{"compound": "AlPt5", "space_group": "P-62m, no. 189", "method": "MEAM (force field)", "c44 [GPa]": 72.14, "ν_VRH": 0.368, "longitudinal wave speed c_L in a polycrystal [km s⁻¹]": 4.518, "transverse sound velocity v_t of the polycrystalline aggregate [km s⁻¹]": 2.062, "Debye temperature from elastic constants [K]": 282.5}
{"compound": "Al3BaGa4", "space_group": "P4/mmm, no. 123", "system": "point defect Zn_Al (8-fold site), 8.33% Zn", "method": "DFT (r2SCAN)", "unit-cell parameter a [Å]": 4.682, "unit cell dimension c [Å]": 7.808, "⟨d_NN⟩ (dopant site, 8-fold coordination) [Å]": 2.649, "relative change in volume per atom [%]": -0.818}
{"compound": "Hg2MgSSe2", "space_group": "Cmc21, no. 36", "system": "(110) facet, 12.6 Å film", "method": "DFT (LDA)", "computed band gap [eV]": 1.0}
{"compound": "aluminum oxide chloride", "system": "isolated sheet", "method": "DFT (r2SCAN)", "CBM depth below vacuum [eV]": 3.5}